HSE gives orthorhombic InGaN2 [Pmc21, #26] a lattice parameter a of 3.343 Å, a unit cell dimension b of 11.65 Å, a lattice constant c of 5.457 Å, a ρ of 6.642 g/cc, a mean NN distance of 1.993 Å and a minimum distance between any two atoms of 1.938 Å.
LDA gives Sb substituting for Sn (site 1 of 2) in CsRbMgSn [Amm2] (1 in 8) a calculated E_LUMO − E_HOMO of 0.000 eV.
SCAN+rVV10 predicts that the (010) surface plane of orthorhombic RbTlAu2I4 [I222, #23] (t_film = 4.3 Å) has an electron affinity χ of 2.81 eV.
HSE predicts that neutral S_i in monoclinic Sc4PSe2S [P2/m, #10] (32-atom cell, μ_i = μ_i(pure element)) (remark: doubtful: it includes the strain energy of another functional's geometry) has an E_form of 1.89 eV.
r²SCAN predicts that the (100) surface of Sc5SiTe4 [I4/m] (13.6 Å film) has a mean density of states in a window of roughly ±0.2 eV centred on E_F of 0.653 states/eV per atom.
GGA-PBEsol gives triclinic Zn4Sn4PNAs6 [P1, #1] an alloy formation enthalpy from the C2 parent compounds Zn2Sn2PAs3 and Zn2Sn2NAs3 of 13.63 meV per atom.
LDA predicts that the (11-20) surface plane of trigonal Y3GeTe2 [P-3m1, #164] (t_film = 8.5 Å) has a mean density of states in a window of roughly ±0.2 eV centred on E_F of 0.519 states/eV per atom.
TASK gives Se substituting for Si in hexagonal diamond Si [P63/mmc] (1 in 36) (remark: doubtful: the k-points may have missed a band edge, or a crossing of bands) a calculated E_LUMO − E_HOMO of 0.139 eV.
LDA gives hexagonal Sc3O [P6322, #182] (remark: doubtful: it includes the strain energy of another functional's geometry) an E_f of -1.70 eV atom⁻¹.
r²SCAN+SOC predicts that neutral V_Ti (3-fold site) in rhombohedral Ti3Ta2Al2C3 [R-3m, #166] (40-atom cell, μ_i = μ_i(pure element)) has an E_form of 6.17 eV.
r²SCAN predicts that neutral Pt_La (next to 3 Au and 10 Zn) in orthorhombic La2PtAuZn4 [Amm2, #38] (32-atom cell, μ_i = μ_i(pure element)) has an E_form of 1.83 eV.
HSEsol gives the (110) surface of Ba2Sr6Ca [C2/m] (10.8 Å film) a mean density of states in a window of roughly ±0.2 eV centred on E_F of 1.187 states/eV per atom.